First-principles data

compound & symmetry & functional & density of states at the Fermi energy [per eV per atom] \\
\hline
YAu2Al3 & C2/m & r²SCAN & 0.30 \\